DFT results

hexagonal InGaO3, neutral native Ga interstitial, 30-atom cell by PBEsol => maximum change in position of a host atom 1.639 Å
orthorhombic Si4 Ta1 Ti1 (Amm2), neutral interstitial H, 30-atom cell by r2SCAN => maximum change in position of a host atom 0.159 Å
Ge2SSe3 (C2), neutral Se interstitial, 48-atom cell by r2SCAN => maximum change in position of a host atom 1.113 Å
rutile TiO2, neutral interstitial H, 24-atom cell by PBEsol => maximum change in position of a host atom 0.260 Å
hexagonal Se2 Ta1 (P63/mmc), neutral interstitial O, 24-atom cell by PBE+D3(BJ) => maximum change in position of a host atom 0.549 Å
hexagonal ordered Ge1.5Si1.5N4 (P-6), neutral native Ge interstitial, 28-atom cell by PBEsol => maximum change in position of a host atom 0.079 Å
orthorhombic ordered Pt5TlAs0.5P0.5 (Pmmm), neutral P on the Pt site (site 4 of 5), 28-atom cell by PBEsol => maximum change in position of a host atom 0.223 Å
orthorhombic P (Cmce), neutral native P interstitial, 24-atom cell by PBE+D3(BJ) => maximum change in position of a host atom 0.536 Å